Simulation summary

formula, symmetry, case, theory, remark, result
Sr3CaS4, Cmmm, -, r²SCAN, -, optical dielectric constant calculated with r2SCAN 4.38
Hf1 Si1 W1(001) surface, Pnma, -, "RPA, on RPBE's structures", -, ΔE_ads of CO at the RPA level -2.34 eV
Cd1 In1 P1 S1, R3m, nitrogen at the sulfur position, a hydrogen-like model (on r2SCAN+rVV10's band mass), a hydrogen-like estimate, "acceptor level position above Ev 0.06 eV; ionization energy of the deepest defect level, measured from the nearer band edge 0.06 eV"
Al2 Ti1, I41/amd, -, r²SCAN, -, B0 118 GPa